Calculated properties

SevenNet-0+D3(BJ) (machine-learned potential) predicts that Ba₃Pb₂Nb₄O₁₅ (P3m1, trigonal) has a volume of 14.3 Å³ per atom.